Mg2MoWSe8 (C2) by HSE06 → theoretical band gap 0.39 eV
Ti2NbFe2Pd (#139) by HSE06 → theoretical band gap 0.00 eV
Ca2WSeO8 (#82) by HSE06 → theoretical band gap 5.93 eV
Mg3Hf2TiIr3Ga3 (#44), +2.4% equibiaxial strain in (001) by HISS → theoretical band gap 1.56 eV
MgZn5S2Te4 (#8) by GW (G₀W₀@r2SCAN) → theoretical band gap 2.48 eV
Mg2ZnBe3As3H3 (#146) by HSE06 → theoretical band gap 0.00 eV
corderoite (Hg3S2Cl2) by HISS+SOC → theoretical band gap 3.61 eV [expt.: band gap = 2.56 eV (indirect)]
Cu3Sc (I4/mmm) by HSE06 → theoretical band gap 0.00 eV
La4Ag2O (I4/mmm), on the lattice of La4Cu2O by PBEsol → theoretical band gap 0.00 eV
Al2B3P4Sb (#160) by PBEsol0+SOC → theoretical band gap 1.53 eV
Au2CrO2 (#164) by HISS → theoretical band gap 0.00 eV
boron monoselenide (#42) by HSE06 → theoretical band gap 2.75 eV
magnesium orthotitanate (#164), sheared by +4.5% between the [1-100] and [0001] axes by HSE06 → theoretical band gap 6.04 eV
Na2Cu2ZrSe4 (#12) by rev-vdW-DF2 → theoretical band gap 0.00 eV
KGaSnS4 (I-4) by HSE06 → theoretical band gap 3.56 eV [expt.: KGaSnS4 (cubic, Pa-3): band gap = 2.1 eV]
AgCu (#51) by vdW-DF3-opt1 → theoretical band gap 0.00 eV
KTaAs2 (I-42d), +1.6% biaxial strain in the (001) plane by HSE06 → theoretical band gap 1.02 eV
post-perovskite CaPtO3 by PBEsol → theoretical band gap 1.22 eV
ScHOSe (#11) by CAM-B3LYP → theoretical band gap 5.14 eV
CsGeO6I (#149) by LAK → theoretical band gap 3.50 eV
Sc3Au2Pt (#123) by mBEEF → theoretical band gap 0.00 eV
SrSb2HfO6 (#146) by HISS (remark: doubtful) → theoretical band gap 5.17 eV
CaLa2AlO (#123) by AM05 → theoretical band gap 0.00 eV
B2 ScAl (#221) by HSE06 → theoretical band gap 0.00 eV
Mg2Cd2HgTe5 (R3m), -2.4% biaxial strain in the (0001) plane by GW (G₀W₀@r2SCAN) → theoretical band gap 1.48 eV
FrLiS (#63) by HSE06 → theoretical band gap 2.78 eV
CaRuO4F (C2/m) by HSE06 (remark: doubtful) → theoretical band gap 1.34 eV
Sr4PBiO (#107) by HISS → theoretical band gap 1.94 eV
ScRu3B2 (#191) by r2SCAN+SOC → theoretical band gap 0.00 eV
CdAs2 (I4122), -4.5% biaxial strain in the (110) plane, other dimensions held by rSCAN → theoretical band gap 0.85 eV [expt.: unstrained CdAs2 (I4122): band gap = 1.0 eV (approximate value, crystalline)]
BaCaTiSe4 (#125) by PBEsol → theoretical band gap 1.75 eV
NbCo2Cu (Fm-3m) by HSE03 → theoretical band gap 0.00 eV